First-principles data

## monoclinic (P21/c) ZrO2 with Ca on 3.12% of the cation sites and Mo on 3.12% of the cation sites, stress-free, one quasi-random Zr30CaMoO64 cell
DFT (r2SCAN) results
ε<sub>r</sub>^S (static, mean): 20.9
smallest principal component of the clamped static dielectric tensor: 16.9
intermediate principal component of the static permittivity tensor (clamped): 22.0
largest principal static dielectric constant at fixed strain: 23.8

## tetragonal (P42/nmc) ZrO2 with Gd on 6.25% of the cation sites and compensating vacancies on 1.56% of the O sites, clamped to the polar phase's (001) plane at -1% biaxial strain, in its own lowest orientation, one quasi-random Zr30Gd2O63 cell
DFT (r2SCAN) results
remark: the same calculation in r2SCAN+rVV10 missed its lab check
ε<sub>r</sub>^S (static, mean): 44.1
static permittivity normal to the film at fixed strain, with its fourfold axis in the film's plane: 58.5
smallest principal component of the clamped static dielectric tensor: 20.6
intermediate principal component of the static permittivity tensor (clamped): 50.5
largest principal static dielectric constant at fixed strain: 61.3